Computed values

Li2NbBiO6 (space group R3), -0.5% biaxial strain in the (0001) plane
functional: DFT-PBEsol
a: 5.319 Å
c: 14.32 Å
mass density: 5.847 g cm⁻³
average nearest-neighbor distance ⟨d$_{NN}$⟩: 2.011 Å
shortest bond length from Bi to its first coordination sphere: 2.066 Å
longest center-to-vertex distance in the Bi coordination polyhedron: 2.197 Å

AlB$_{2}$N$_{3}$ (space group Cmc2$_{1}$), 8 GPa
functional: DFT-PBE
remark: doubtful
directional harmonic mean hole mass ⟨1/m$_{h}$*⟩⁻¹: 1.206 m0

Zr$_{2}$CrN (space group P6$_{3}$/mmc)
functional: DFT-PBE
magnetization M: 0.5 μ_B/atom

W$_{2}$S$_{3}$Se, atomically thin sheet, uniaxial ε = +3% along the shortest lattice translation
functional: DFT (LDA)
a: 3.247 Å
lattice parameter b: 5.419 Å
average nearest-neighbor distance ⟨d$_{NN}$⟩: 2.394 Å
vertical distance between the top and bottom atoms: 3.244 Å
shortest bond length from S to its first coordination sphere: 2.367 Å
longest center-to-vertex distance in the S coordination polyhedron: 2.405 Å

Ca$_{3}$BiPAs$_{2}$ (space group P-6m2)
functional: MACE-MPA-0 (machine-learned potential)
G$_{VRH}$: 10.89 GPa
isotropic Young's modulus in the Voigt–Reuss–Hill (VRH) scheme: 29.70 GPa
elastic tensor component C$_{11}$: 50.61 GPa
elastic tensor component C$_{12}$: 42.00 GPa
elastic tensor component C$_{13}$: 12.25 GPa
elastic tensor component C$_{33}$: 91.63 GPa

Li$_{2}$O$_{3}$ (space group C2/m)
functional: DFT-PBE
N(E) within ~0.2 eV of E$_{F}$: 0.618 states/eV per atom

CdHgS2 (space group P-4m2), +2% uniaxial strain along [110]
functional: PBE0@PBE
theoretical energy band gap: 1.8 eV

BaCaZr$_{2}$O$_{6}$ (space group P4/mmm)
functional: DFT-PBEsol
theoretical minimum vertical band gap: 3.463 eV

Ta$_{2}$Nb$_{4}$AsP$_{5}$ (space group Cm), uniaxial [010] strain of +2%
functional: DFT-r2SCAN
strain energy: 4.533 meV per atom
σ$_{uniaxial}$ (tensile > 0): 4.832 GPa

TiSi (space group Cmmm)
functional: DFT (LDA)
N(E) within ~0.2 eV of E$_{F}$: 0.550 states/eV per atom
average electron speed at the Fermi level: 4.514 10⁵ m/s

rutile SnO$_{2}$ (space group P4$_{2}$/mnm)
functional: PW91
remark: doubtful: the gap is so narrow that the bands may be crossed or inverted
theoretical energy band gap: 0.1 eV
measured: band gap 3.5 eV (n-type electrode)

Pb$_{2}$BiTaO$_{6}$ (space group Amm2)
functional: SevenNet-0+D3(BJ) (machine-learned potential)
volume: 17 Å³ per atom